a single Ni adatom on two layers of pseudomorphic Ni on Cu(100) was studied in r2SCAN+rVV10 (remark: not checked against measurements; the added element's arrangement is assumed), where its lowest hopping diffusion barrier equals 0.814 eV and its activation energy for adatom exchange with a surface atom equals 0.871 eV.